LaSnH in Cmcm, (131) surface; DFT-r2SCAN; surface energy 0.77 J/m2
Pt₄CeB in P6/mmm; DFT-r2SCAN; volume 16.5 Å³/atom
OsZrGe(11-21) surface in P-62m; DFT-r2SCAN; adsorption energy of whole H2 in r2SCAN -0.25 eV
Sc₃AuO₆ in P-1; DFT-HSE06; theoretical least direct gap 3.62 eV
MgHg2Te2S in Cmc21; r2SCAN+rVV10; formation energy -0.54 eV/atom
W₃Si₄(1 0 3) surface in I4/mmm; r2SCAN+rVV10; surface energy 2.87 J/m2
SbS₂ in C2/m; DFT-HSE06; theoretical band gap 1.62 eV
Ni₂CaP₂(1 1 6) surface in I4/mmm, spin-unpolarized; DFT-r2SCAN; surface energy 1.07 J/m2
Zn₂₆GeS₂₇ in F-43m; r2SCANh; volume 19.9 Å³/atom
CaTa2O6 in Pnma; DFT-r2SCAN; bulk modulus 141 GPa
GaInAg₂O₄ in P-3m1; r2SCAN+rVV10; density 7.32 g/cm³; energy above competing phases 48 meV/atom; cohesive energy 4.25 eV/atom
VCa₃N₃ in Cmcm; DD-r2SCANH; excess of the least direct gap over the band gap by DD-r2SCANH 0.00 eV
LaSnO in Cmcm, (150) surface; DFT-r2SCAN (remark: perhaps lowered by a distortion); surface energy 0.64 J/m2
tristrontium aluminate (Sr₃Al₂O₆) in I4/mmm; the study of doping limits (r2SCAN, against HSE06's band edges); n-type doping limit below the conduction-band bottom 0.621 eV; p-type doping limit above the valence-band top 0.41 eV
Cs3K in P63/mmc; r2SCAN+rVV10; mean energy of a set of vacancies 0.37 eV
FeVB in Pnma; DFT-r2SCAN; bulk modulus 256 GPa
Tl₂Pd₃Se₂(0001) surface in R-3m; the study of adsorption in HSE06 (starting from r2SCAN's structures); adsorption energy of OH by HSE06 1.06 eV; adsorption energy of O by HSE06 2.37 eV; adsorption energy of O less that of OH by HSE06 1.31 eV
TaSi in Pnma; DFT-r2SCAN; volume 15.1 Å³/atom
Zn₄MgS₅ in P3m1; DFT-r2SCAN; volume 20.2 Å³/atom
Co4RuGa in C2/m; DFT-r2SCAN; density 9.33 g/cm³; energy above competing phases 116 meV/atom; cohesive energy 4.65 eV/atom; states at Fermi level 0.84 per eV per atom
MgSbF₅ in P2₁/c; DFT-HSE06; theoretical least direct gap 5.60 eV; theoretical band gap with spin-orbit coupling 5.56 eV
Ti₆Ag₂O₁₃ in C2/m, spin-unpolarized; DFT-r2SCAN; volume 12.1 Å³/atom
WLi₄O₅ in I4; an optimally tuned hybrid (PBE-based, with a spin-orbit correction); theoretical excess of the least direct gap over the band gap, by the optimally tuned hybrid 0.05 eV
Cd₃AsO₇B in Pna2₁, substitutional F on the O site (FO); a hydrogen-like model (on r2SCAN's band mass) (remark: a hydrogen-like estimate); defect's deepest level by HSE06, from the nearer band edge 0.05 eV; dopant donor level below the conduction-band bottom, by HSE06 0.05 eV
Zn₄MgSe₅ in P3m1; r2SCAN+rVV10; formation energy -0.94 eV/atom
BiNiO₅As in P-1; r2SCAN+U+rVV10; largest atomic moment 1.71 μB; magnetisation 0.00 T; lead of parallel spins over the best other order -4 meV per magnetic atom
SmPt3B in P4mm; DFT-r2SCAN (remark: 4f moments left out); net magnetic moment 0.00 μB/atom
Zr₄Li₂O₉ in P-3c1; DFT-HSE06; volume 12.1 Å³/atom
Cu₂LiAs₂(1 1 -2) surface in C2/m; DFT-r2SCAN; work function 4.73 eV
indium monoselenide (InSe) in P-3m1; DFT-HSE06; theoretical band gap 0.99 eV; vs experimental value: InSe (phase not stated): band gap = 1.32 eV (0 K)
Ti₆Ge₅(1 0 1) surface in Ibam; DFT-PBEsol; surface energy 1.87 J/m2
anticotunnite magnesium silicide; DFT-r2SCAN; density 2.18 g/cm³; energy above competing phases 89 meV/atom; cohesive energy 2.81 eV/atom; states at Fermi level 0.12 per eV per atom; vs experimental value: Mg2Si (Fm-3m): density = 1.99 g/cm³ (300 K)